First-principles data

vdW-DF-cx gives Nb2W2Mo3 [C2/m] an electronic density of states near the Fermi level (within about 0.2 eV) of 0.505 states/eV per atom.